{"formula": "AlN(10-10), with one NH2 on each top Al and one H on each top N", "case": "surface N atom (bonded to 2 H and Al, and to Al of the adsorbate; donating 2 H bonds to N; level with the adsorbate-free surface's top heavy atom) beside the adsorbed product of the step N-AlEt2* + N2H4 → N-AlEt(NHNH2)* + C2H6 (earlier: AlEt3 monomer binds at N-H and loses Et as C2H6), coverage 1.08 per nm²", "xc": "HSE06 ΔSCF on r2SCAN+rVV10 geometries", "remark": "its lab check passed, but had no case like this; the product may have lower forms", "binding energy Eb of the nitrogen 1s level with respect to the vacuum level of the surface without adsorbates (calibrated to one measured line) [eV]": 402.73, "XPS chemical shift of N 1s from the substrate component [eV]": 1.79}
{"formula": "HfO2/SiO2 on Si0.75Ge0.25(001) pseudomorphically strained to Si", "case": "Si dangling bond (backed by two Ge and one Si) with added F (charge 0; at the Si0.75Ge0.25/SiO2 interface at the channel's lower face; nearest its centre are F at 0.8 Å, Si at 0.8 Å and Ge at 2.7 Å) in a stack", "xc": "PBEsol on HSE06 geometries", "remark": "atoms' shifts narrowly missed their lab check; one small model of the interface; the alloy is an ordered stand-in", "defect-induced initial-state O 1s core-level shift for one atom 3.6 Å from the defect center [eV]": 0.03, "defect-induced initial-state O 1s core-level shift for one atom 3.7 Å from the defect center [eV]": 0.02, "defect-induced initial-state Si 2p core-level shift for one atom 3.8 Å from the defect center [eV]": -0.03, "defect-induced Si 2p core-level binding energy shift (initial-state approximation, single atom at 4.1 Å from the defect centre, lower-valued of 2 groups there) [eV]": -0.03, "initial-state Si 2p BE shift due to the defect for the atom with the higher of 2 distinct values 4.1 Å from its center [eV]": 0.05, "defect-induced initial-state Si 2p core-level shift for one atom 4.2 Å from the defect center [eV]": 0.04}
{"formula": "H_i in a-In-Hf-Zn-O (In:Hf:Zn = 3:1:2)", "case": "mean over sites", "xc": "HSE", "remark": "a learned potential made the glass; not checked against measurements; leaves out levels buried in the valence band, so may be too shallow; some of its traps are shallow in r2SCAN, and may ionise in a larger cell", "filled Kohn-Sham defect level relative to the conduction band minimum, charge -1, as a hydroxyl beside two trapped electrons [eV]": -1.11}
{"formula": "zinc-blende InP", "sg": "F-43m", "case": "Mg on In's site next to P on In's site, charge -1, C1 symmetry, local vibrational mode: the 6th highest of 14 found about its light atoms, mostly of atoms other than the defect's P and Mg, in a phonon gap", "xc": "r²SCAN", "remark": "its lab check passed, but had no case like this; further local modes may be missing", "harmonic frequency [cm⁻¹]": 280}
{"formula": "gas-phase protolysis Hf(N(CH3)2)4 + (CH3)3CNH2 → Hf((CH3)3CNH)(N(CH3)2)3 + HN(CH3)2", "xc": "PBE0-D3(BJ)//ωB97X-D3(BJ)", "remark": "the same calculation in ωB97M-V missed its lab check on activation energies; the saddle lies below the separated products", "298 K activation enthalpy for the singlet channel measured from the separated-reactant asymptote [kJ mol⁻¹]": -2.6}
{"formula": "CoAl (cobalt aluminide)", "sg": "Pm-3m", "case": "in tension along [221], other stresses relaxed", "xc": "GGA-PBEsol", "remark": "the same calculation in r2SCAN missed its lab check; in r2SCAN an instability sets in before the peak", "theoretical tensile strength, taken at the first true-stress peak [GPa]": 30.6}
{"formula": "gaseous Hf(NMe2)3(OiPr)", "case": "name: tris(dimethylamido)(isopropoxo)hafnium", "xc": "G0W0@ωB97X-D3(BJ)//ωB97X-D3(BJ)", "remark": "not checked against measurements", "electron binding energy of occupied level 1, numbered downward from the highest with degenerate levels taken together [eV]": 8.0, "electron binding energy of occupied level 2, numbered downward from the highest with degenerate levels taken together [eV]": 8.2, "electron binding energy of occupied level 3, numbered downward from the highest with degenerate levels taken together [eV]": 10.0, "electron binding energy of occupied level 4, numbered downward from the highest with degenerate levels taken together [eV]": 11.0, "electron binding energy of occupied level 5, numbered downward from the highest with degenerate levels taken together [eV]": 12.8, "electron binding energy of occupied level 6, numbered downward from the highest with degenerate levels taken together [eV]": 13.5}
{"formula": "Mo(110), with half a layer of O in threefold hollows (2×1)", "case": "band of the symmetric C-H stretch of CH3 bonded to N (one mode per cell) at the reacting site after the step SiMe3(NMe2) → SiMe3* + NMe2*, 1.1 nm² cell", "xc": "GGA-PBEsol", "remark": "not checked against measurements; the product may have lower forms", "infrared band strength per cell for out-of-plane polarisation [km/mol]": 5.6}
{"formula": "bilayer of a-HfO2 on top of a-InGaZnO4", "case": "Ga vacancy with added 2 H (charge +2; spin moment 1 μB; 2.3 Å into the amorphous InGaZnO4 from the interface; nearest its centre are O at 1.7 Å, O at 2.0 Å and H at 2.3 Å) in a stack", "xc": "PBEsol on HSE06 geometries", "remark": "atoms' shifts narrowly missed their lab check; one small model of the interface; includes a wider rearrangement of the stack; atoms move off their sites", "defect-induced initial-state In 3d core-level shift for one atom 4.0 Å from the defect center [eV]": 0.07, "defect-induced initial-state Ga 2p core-level shift for one atom 4.0 Å from the defect center [eV]": 0.16, "defect-induced initial-state Ga 2p core-level shift for one atom 4.3 Å from the defect center [eV]": 0.26, "defect-induced initial-state O 1s core-level shift for one atom 5.0 Å from the defect center [eV]": 0.30, "defect-induced initial-state Hf 4f core-level shift for one atom 5.2 Å from the defect center [eV]": 0.15, "defect-induced initial-state O 1s core-level shift for one atom 5.6 Å from the defect center [eV]": 0.02}
{"formula": "In monovacancy near the interface of Al2O3-capped, As-terminated In0.5Ga0.5As(001)", "case": "2.3 Å into the In0.5Ga0.5As from interface 2, the lower As-terminated (001) face of In0.5Ga0.5As against Al2O3, at a site bonded to 4 As", "xc": "HSE", "remark": "one site in one model; one charge is only metastable; the defect moves or rebonds away from this site; includes a wider rearrangement of the stack; this method missed its lab check", "energy of the +1/-2 transition level relative to the valence-band edge of In0.5Ga0.5As [eV]": 0.72, "(+1/-2) charge transition level below the CBM of In0.5Ga0.5As [eV]": -0.20, "+1/-2 CTL referenced to the VBM of amorphous Al2O3 [eV]": 4.30, "trap level (+1/-2) below EC of a-Al2O3 [eV]": 1.14}
{"formula": "step from cyclo[CH(O)CH2CH2CHCHCH2CH2CH]* and O* (initial state) to cyclo[CCH(O)CH2CH2CHCHCH2CH2]* and OH* (final state) on the Ir(100) facet", "xc": "rev-vdW-DF2", "C–H distance in the transition state, breaking bond [Å]": 1.38, "transition-state H–O distance for the bond being formed [Å]": 1.28, "abs(ν_imag) at the TS, rigid slab [cm⁻¹]": 1617, "net atomic Bader charges summed over the adsorbate in the transition state [e]": -1.12, "E_ZPE(TS) − E_ZPE(IS) [eV]": -0.10}
{"formula": "amorphous In-Ga-Zn-O (In:Ga:Zn = 2:1:3)", "case": "O atom (of a hydroxyl; neighbours Zn at 1.99 Å (which has 4 O), Zn at 2.13 Å (4 O), Zn at 2.16 Å (5 O); H at 0.987 Å; 0.99 Å from the defect) at interstitial H (charge +1; as a hydroxyl; nearest metals Zn at 2.3 Å, Zn at 2.5 Å, Zn at 2.5 Å, Zn at 2.6 Å and Ga at 2.8 Å), 1 eV broadening, energy scale calibrated to ZnO's measured peak", "xc": "r2SCAN with a full core hole", "remark": "not checked against measurements; a learned potential made the glass", "σ_peak (O K-edge absorption, 1st of 2 peaks) [Mb]": 1.28, "σ_peak (O K-edge, 2nd of 2 peaks) [Mb]": 1.22}
{"formula": "amorphous In-Ga-Zn oxide (In:Ga:Zn = 3:1:1)", "case": "In atom (bonded to 6 O; to 5 O without the defect; 2.68 Å from the defect) at interstitial H (charge -1; as a hydroxyl; nearest metals Zn at 2.4 Å, In at 2.6 Å, Ga at 2.6 Å, In at 2.7 Å and In at 2.9 Å)", "xc": "r²SCAN", "remark": "not checked against measurements; a learned potential made the glass; metals trap two of the electrons, and in HSE06 such forms are almost never as stable as charge +1; includes a lasting rearrangement of the glass; without the cell's charged background, about 0.2 eV higher per unit of positive charge; with the core hole its sign may differ", "initial-state In 1s core-level binding energy shift relative to the In average in the defect-free film [eV]": -0.30, "ΔEB(In 1s, initial state) with respect to the same site in the defect-free cell [eV]": -0.44}
{"formula": "OsAl", "sg": "Pm-3m", "case": "Ta migration by the vacancy mechanism, starting from Ta on Os's site and a vacancy of Os, whose lowest pair has Ta moved to Al's site, rich limits set by the pure elements or spontaneous vacancies, ignoring other compounds", "xc": "r²SCAN", "remark": "this method missed its lab check; an upper bound; diffusion in real samples may be far faster", "activation energy of diffusion with equilibrium vacancies, Os-rich [eV]": 4.02, "activation energy of diffusion with equilibrium vacancies, Al-rich [eV]": 3.14}
{"formula": "amorphous Si3N4 with surface concentrations [F] = 4.3 nm⁻² and [NH] = 4.3 nm⁻²", "case": "etch step (*N)2(*NH)SiF + CHF3(g) → (*N)2SiF2 + *NH(CHF2) (CHF3 breaking the Si-N back bond (to *NH)), at the Si that starts bonded to F at 1.59, N at 1.69, N at 1.80 and N at 1.84 Å, whose 1.69 Å bond breaks, 1.16 nm² cell", "xc": "RPBE//r2SCAN+rVV10", "remark": "not checked against measurements; one patch of a glass that a learned potential made; one site of one small amorphous model; the surface is metastable, as it has a lower form", "energy of adsorption before reaction (negative = favourable) [eV]": 0.12}
{"formula": "interstitial H in amorphous In-Sn oxide (In:Sn = 1:1)", "case": "mean over sites", "xc": "HISS", "remark": "a learned potential made the glass; not checked against measurements", "conduction band minimum minus the (+1/-1) transition level (hydride centers only at charge -1) [eV]": -1.13}
{"formula": "Os", "sg": "P63/mmc", "case": "free-standing 0.65 nm thick (0001) film, 3 atomic layers, with 7.7 F atoms/nm² adsorbed in an ordered layer on the top face", "xc": "PBEsol on rescaled r2SCAN geometries", "remark": "this method missed its lab check on elements' work functions", "(Φ_top + Φ_bottom)/2 [eV]": 6.20}
{"formula": "otherwise clean Si0.25Ge0.75(001)-2×1", "case": "band of the bend of SiH bonded to two Ge and Si (mixed with the bend of SiH bonded to three Ge; the higher in wavenumber of 2 such; one mode per cell) at the reacting site before the step H* + H* → H2(g) (at neighbouring atoms of two dimers in one row (Si-H and Si-H)), 2.5 nm² cell", "xc": "rev-vdW-DF2", "remark": "not checked against measurements", "infrared band strength per cell for out-of-plane polarisation [km/mol]": 0.0}
{"formula": "hydroxylated monoclinic HfO2(-111) slab carrying 2.3 bridging and 2.3 terminal OH groups per square nanometer", "case": "band of the Zr-O stretch of O bonded to two Hf and Zr (mixed with the skeletal bend at Hf bonded to Cl and six O; one mode per cell) at the reacting site after the step O-H* + ZrCl4 → O-ZrCl3* + HCl, 1.3 nm² cell", "xc": "rev-vdW-DF2", "remark": "the product may have lower forms", "mean length of the bonds involved in the stretch [Å]": 2.006}
{"formula": "non-crystalline In-Zn oxide of metal composition In:Zn = 2:1", "case": "O atom (bonded to 1 In and 3 Zn; 3.36 Å from the defect) at interstitial H (charge +1; as a hydroxyl; nearest metals Zn at 2.4 Å, Zn at 2.5 Å, Zn at 2.5 Å, In at 2.8 Å and Zn at 2.9 Å)", "xc": "r²SCAN", "remark": "not checked against measurements; a learned potential made the glass; without the cell's charged background, about 0.2 eV higher per unit of positive charge; with the core hole its sign may differ", "initial-state O 1s core-level binding energy shift relative to the O average in the defect-free film [eV]": 0.28, "ΔEB(O 1s, initial state) with respect to the same site in the defect-free cell [eV]": 0.05}
{"formula": "Ti (titanium)", "sg": "P63/mmc", "case": "free-standing [10-10] nanowire (d = 1.02 nm), 24 atoms per repeat", "xc": "r²SCAN", "remark": "magnetic here, unlike the bulk, perhaps spuriously", "average bond length change upon relaxation from the ideal cut [%]": -2.1, "maximum wire width measured from nucleus to nucleus [Å]": 8.8}
{"formula": "ZrO2 (polar orthorhombic, No. 29) doped with Al on 3.12% of cation sites and H on 1.56% of anion sites", "case": "stress-free, one quasi-random Zr31AlO63H cell, uniform polarization reversal with oxygen crossing the cation planes, through Pbcm", "xc": "GGA-PBEsol", "remark": "the same calculation in r2SCAN+rVV10 missed its lab check; real films switch at far lower fields", "intrinsic Ec from the steepest slope of the path (forward) [MV/cm]": 14.2, "theoretical intrinsic coercivity from the steepest slope of the polarization-reversal path, backward [MV/cm]": 12.1}
{"formula": "the gas-phase protolysis ZnH(C2H5) + H2 → ZnH2 + C2H6", "xc": "transition-state theory with Eckart tunneling on CCSD(T)//ωB97X-D3(BJ)", "remark": "the same calculation in ωB97M-V missed its lab check on rates; its basis overbinds saddles with such heavy atoms, so the barrier is probably too low", "log10 k at 100 °C (high-pressure limit, k in cm³ molecule⁻¹ s⁻¹)": -33.6, "log10 k at 200 °C (high-pressure limit, k in cm³ molecule⁻¹ s⁻¹)": -29.1, "log10 k at 300 °C (high-pressure limit, k in cm³ molecule⁻¹ s⁻¹)": -26.1, "log10 k at 400 °C (high-pressure limit, k in cm³ molecule⁻¹ s⁻¹)": -24.0}
{"formula": "a free-standing (110) film of 6 cation layers cut from rutile (P42/mnm) TiO2", "case": "2×1 cell, bare, doped with 1 N for O and 1 F for O per 38 Å² cell, dopants in the second cation layer", "xc": "LDA on r2SCAN+rVV10 geometries", "remark": "not checked against measurements", "E_sol, N from HF and NH3, H2O given off [eV per N]": 1.468, "dopant-induced shift in the vacuum-level step ΔE_vac (dopant side minus far side) [eV]": 0.00}